{"formula": "La2BC", "sg": "Cmcm", "xc": "r2SCAN", "E_f [eV per atom]": -0.27}
{"formula": "dicopper oxide (Cu2O)", "sg": "C2/m", "measured": "Cu2O (Pn-3m): formation enthalpy -167.5 kJ/mol (298 K)", "xc": "r2SCAN+U", "E_f [eV per atom]": -0.53}
{"formula": "In2Ti5O11", "sg": "P-1", "xc": "r2SCAN+U+rVV10", "E_f [eV per atom]": -2.82}
{"formula": "Sc4TeS4", "sg": "I4/m", "xc": "r2SCAN", "E_f [eV per atom]": -2.02}
{"formula": "BAs3O6", "sg": "P1", "xc": "HSE06", "E_f [eV per atom]": -1.51}
{"formula": "NaSn2I3Br2", "sg": "Cmcm", "xc": "r2SCAN", "E_f [eV per atom]": -0.86}
{"formula": "NaLi2SrCaPN4", "sg": "P2_1", "xc": "HSE06", "E_f [eV per atom]": -0.79}
{"formula": "KHC2O", "sg": "P1", "xc": "r2SCAN+rVV10", "E_f [eV per atom]": -0.84}
{"formula": "ZrTiIn2Si3Te", "sg": "Cmcm", "xc": "r2SCAN+rVV10", "E_f [eV per atom]": -0.54}
{"formula": "scandium orthoaluminate (ScAlO3)", "sg": "P6_3/mmc", "xc": "r2SCAN", "E_f [eV per atom]": -3.56}
{"formula": "willemite (zinc orthosilicate)", "measured": "formation enthalpy -1636.7 kJ/mol (298 K)", "xc": "r2SCAN", "E_f [eV per atom]": -2.26}
{"formula": "PdSbSe", "sg": "P2_13", "xc": "r2SCAN", "E_f [eV per atom]": -0.44}
{"formula": "Cs4B5C25", "sg": "Amm2", "xc": "r2SCAN", "E_f [eV per atom]": -0.14}
{"formula": "Mg2InSb2", "sg": "P-3m1", "xc": "r2SCAN", "E_f [eV per atom]": -0.30}
{"formula": "NaGdGe28Se6S24", "sg": "P-1", "xc": "r2SCAN", "E_f [eV per atom]": -0.29}
{"formula": "MgSn2WO6", "sg": "R3", "xc": "HSE06", "E_f [eV per atom]": -1.91}